We ran vdW-DF-cx on Ta5Se2 (I4/mmm) and found that its formation energy is -0.4 eV/atom.

When tetragonal Li5Ni2O2F5 (I4/mmm, No. 139) is calculated with Boltzmann equation in r²SCAN+U, the share of the lattice thermal conductivity that is tunnelling between modes at 300 K by the Boltzmann equation in r2SCAN+U is 9.96 % and the mean width of the phonons, as a share of their frequency, at 300 K by the Boltzmann equation in r2SCAN+U is 4.89 %.

We ran anisotropic Eliashberg theory in r²SCAN on orthorhombic Zr2TiC3 (Immm, No. 71) (spin-orbit: if heavy) and found that its superconducting temperature by anisotropic Eliashberg theory in r2SCAN, with any correction for spin-orbit coupling is 0.0 K.

We ran r²SCAN+U on orthorhombic nickel aluminate (NiAl2O4) (Imma, No. 74) and found that its bulk modulus is 208 GPa.